According to r2SCAN meta-GGA, SrYHg2 [Fm-3m] has a net magnetic moment μ of 0.00 μB/atom. At the DFT (PBEsol) level, L12 hafnium trialuminide shows a thermal pressure coefficient at room temperature (PBEsol) of 3.78 MPa/K. According to r2SCAN+rVV10, MnBeCs$_2$Cl$_6$ [Fm$\bar{3}$m, cubic] has a density of 3.79 g/cm^3, a decomposition energy (negative if stable) of 165 meV/atom and an E$_{coh}$ of 3.55 eV per atom. According to r2SCAN, averaged at 300 K, CsKAsP2 [Fmmm] has an average hole effective mass of 0.75 m₀. At the r2SCAN meta-GGA level, Mg$_3$AsH [Pm$\bar{3}$m, cubic] shows a formation energy per atom of -0.07 eV per atom. At the r2SCAN+rVV10 level, TaNbCCl2 [P3m1] shows a formation energy per atom of -1.20 eV per atom. At the r2SCAN+rVV10 level, HgBaSe$_2$ [Pnma, orthorhombic] shows a net magnetic moment μ of 0.00 μB/atom. At the r2SCAN+rVV10 level, Be$_2$K$_2$O$_3$ [R$\bar{3}$m, rhombohedral] shows a net magnetic moment μ of 0.00 μB/atom.